We ran r²SCAN+rVV10 on MgGa2H2F6 in P-3m1 and found that its magnitude of the Ga quadrupole coupling constant is 60.7 MHz, its frequency of the uppermost Ga NQR line is 30.3 MHz, its Vzz(H) is 1.18 ×10²¹ V/m², its asymmetry parameter of the electric field gradient at H is 0.00, its magnitude of the H quadrupole coupling constant is 0.082 MHz and its frequency of the uppermost H NQR line is 0.061 MHz.